{"compound": "monoclinic LaO6PuSr2", "space_group": "P2_1/c", "method": "r2SCAN+U", "net magnetic moment μ [μB/atom]": 0.0}